r2SCAN+rVV10 run on hexagonal GaYO₃ (112̄0) in P6₃cm, no. 185 finished: E_vac − E_VBM = 6.1 eV
the study of a defect in DD-RSH-CAM (with r2SCAN+rVV10's lattice and size correction) run on AsS₂ in P2₁, no. 4, interstitial hydrogen finished: defect acceptor ionization energy EA − EV from DD-RSH-CAM = 1.27 eV, distance of the deepest charge transition level from the closer band edge, calculated with DD-RSH-CAM = 1.08 eV, DD-RSH-CAM donor level of Hi below the conduction band minimum = 1.08 eV, ΔE_form(H_i, q = +1, EF = E_VBM) from DD-RSH-CAM with a H₂(g) reservoir = 0.04 eV